Q: What does DFT (r2SCAN) give for the (221) surface of Mo3Zn2N [P4132]?
A: The γ$_{surf}$ is 2.20 J/m².